{"compound": "Hf2WAlGa2", "space_group": "C2/m", "method": "r2SCAN", "density of states N(E) averaged over approximately E_F ± 0.4 eV [states/eV per atom]": 0.504, "modulus of rigidity (Hill average) [GPa]": 98.84, "Young's modulus E in the Hill approximation [GPa]": 245.2, "Hf2WAl3–Hf2WGa3 mixing energy (R-3m endmembers as reference) [meV/atom]": -9.976, "Voigt-Reuss-Hill Poisson ratio ν_VRH": 0.241, "longitudinal wave speed c_L in a polycrystal [km s⁻¹]": 5.029}
{"compound": "Pd3Au8", "space_group": "C2/m, monoclinic", "method": "HSEsol", "density of states N(E) averaged over approximately E_F ± 0.4 eV [states/eV per atom]": 0.234}
{"compound": "fcc Ir", "space_group": "Fm-3m", "system": "neutral Ir vacancy, 27-atom cell", "method": "r2SCAN", "density of states N(E) averaged over approximately E_F ± 0.4 eV [states/eV per atom]": 0.976}
{"compound": "Fe8Co2Si", "space_group": "C2/m, monoclinic", "method": "r2SCAN", "density of states N(E) averaged over approximately E_F ± 0.4 eV [states/eV per atom]": 0.518, "DOS spin polarization near E_F [%]": -35.27, "maximum site-projected spin moment [Bohr magnetons]": 2.693}
{"compound": "LuPtAs", "space_group": "P63/mmc, hexagonal", "method": "PBEsol", "density of states N(E) averaged over approximately E_F ± 0.4 eV [states/eV per atom]": 0.289}
{"compound": "Hf2TiPt2Ni2As4", "space_group": "Pm, monoclinic", "system": "palladium on the nickel site (9-fold site), 1 of 6 replaced", "method": "r2SCAN", "density of states N(E) averaged over approximately E_F ± 0.4 eV [states/eV per atom]": 0.328}
{"compound": "CoRhNi2Cu3", "space_group": "P21/m, monoclinic", "method": "PBEsol", "density of states N(E) averaged over approximately E_F ± 0.4 eV [states/eV per atom]": 0.992, "DOS spin polarization near E_F [%]": -45.41, "maximum site-projected spin moment [Bohr magnetons]": 1.518, "Co2Ni2Cu3–Rh2Ni2Cu3 mixing energy (R-3m endmembers as reference) [meV/atom]": -3.598}
{"compound": "Hf3ZrNb2N6", "space_group": "P-6m2", "system": "neutral Hf vacancy (site 1 of 2), 48-atom cell", "method": "HSE06", "density of states N(E) averaged over approximately E_F ± 0.4 eV [states/eV per atom]": 0.215}
{"compound": "Nb6MoRu", "space_group": "I4/mmm", "system": "Au substituting for Ru, 1 in 4", "method": "optB88-vdW", "density of states N(E) averaged over approximately E_F ± 0.4 eV [states/eV per atom]": 0.776}
{"compound": "ZrPd14Au", "space_group": "P4/mmm, tetragonal", "method": "mTASK", "density of states N(E) averaged over approximately E_F ± 0.4 eV [states/eV per atom]": 1.079}
{"compound": "Pd3Tl2Se2", "space_group": "R-3m, rhombohedral", "system": "neutral thallium vacancy (8-fold site), cell size N_atoms = 28", "method": "r2SCAN", "density of states N(E) averaged over approximately E_F ± 0.4 eV [states/eV per atom]": 0.512}
{"compound": "rubidium cobalt trichloride", "space_group": "P63/mmc, hexagonal", "system": "copper on the cobalt site, 1 of 6 replaced", "method": "PBEsol", "density of states N(E) averaged over approximately E_F ± 0.4 eV [states/eV per atom]": 0.647, "DOS spin polarization near E_F [%]": -72.68, "cell spin magnetic moment [Bohr magnetons]": 16, "maximum site-projected spin moment [Bohr magnetons]": 2.499}
{"compound": "ScCu6O8", "space_group": "Fm-3m, cubic", "system": "neutral interstitial scandium, cell size N_atoms = 30", "method": "r2SCAN", "density of states N(E) averaged over approximately E_F ± 0.4 eV [states/eV per atom]": 0.423}
{"compound": "SrPd2Au4", "space_group": "I4/mmm", "system": "neutral Sr vacancy, 28-atom cell", "method": "HSE06", "density of states N(E) averaged over approximately E_F ± 0.4 eV [states/eV per atom]": 0.290}
{"compound": "Ti4Si2CN", "space_group": "P-3m1", "system": "neutral Ti vacancy (next to 3 N), 32-atom cell", "method": "r2SCAN+D3(BJ)", "density of states N(E) averaged over approximately E_F ± 0.4 eV [states/eV per atom]": 0.373}
{"compound": "Ta2CN", "space_group": "P-6m2, hexagonal", "method": "optB88-vdW", "density of states N(E) averaged over approximately E_F ± 0.4 eV [states/eV per atom]": 0.509}
{"compound": "In3AlSb4", "space_group": "P-1, triclinic", "system": "neutral hydrogen in an interstitial position, cell size N_atoms = 32", "method": "r2SCAN+SOC", "density of states N(E) averaged over approximately E_F ± 0.4 eV [states/eV per atom]": 0.488}
{"compound": "Ba2Sr2Cu", "space_group": "P4/mmm, tetragonal", "method": "v2-sregTM", "density of states N(E) averaged over approximately E_F ± 0.4 eV [states/eV per atom]": 1.173}
{"compound": "LaAl2Si2", "space_group": "P-3m1, trigonal", "method": "LDA", "density of states N(E) averaged over approximately E_F ± 0.4 eV [states/eV per atom]": 0.332}
{"compound": "YPd3Al2", "space_group": "P63/mmc", "system": "neutral C interstitial, 36-atom cell", "method": "PBEsol", "density of states N(E) averaged over approximately E_F ± 0.4 eV [states/eV per atom]": 0.434}
{"compound": "In4BiTe3", "space_group": "I4/mmm, tetragonal", "system": "phosphorus on the tellurium site (site 1 of 2), 1 of 12 replaced", "method": "r2SCAN", "density of states N(E) averaged over approximately E_F ± 0.4 eV [states/eV per atom]": 0.324}
{"compound": "plutonium trihydride", "space_group": "P63/mmc, hexagonal", "system": "hafnium on the plutonium site, 1 of 6 replaced", "method": "PBEsol+SOC", "remark": "not the ground state", "density of states N(E) averaged over approximately E_F ± 0.4 eV [states/eV per atom]": 0.969, "cell spin magnetic moment [Bohr magnetons]": 22.95, "maximum site-projected spin moment [Bohr magnetons]": 4.519, "highest atom-resolved orbital moment m_L in absolute value [Bohr magnetons]": 2.599}
{"compound": "ZrNb2P", "space_group": "Cmcm, orthorhombic", "system": "neutral zirconium antisite on the niobium site, cell size N_atoms = 24", "method": "optB88-vdW", "density of states N(E) averaged over approximately E_F ± 0.4 eV [states/eV per atom]": 0.631}
{"compound": "L12 NbRh3", "system": "platinum on the rhodium site, 8.33% Pt doping", "method": "optPBE-vdW", "density of states N(E) averaged over approximately E_F ± 0.4 eV [states/eV per atom]": 0.630}